Calculated properties

transition-state theory on r²SCAN+rVV10 with PBEsol's prefactor run on lone Ag adatom at a square-microfaceted A step on Pd(111) (remark: this method missed its lab check on barriers; the slab's magnetism may be an artefact; the prefactor is assumed, and may be tenfold off) finished: rate per path of descending the step by exchange (25 °C) = 36 s⁻¹, rate per path of descending the step by exchange (100 °C) = 4900 s⁻¹, rate per path of descending the step by exchange (250 °C) = 1.3e+06 s⁻¹, rate per path of descending the step by exchange (400 °C) = 2.9e+07 s⁻¹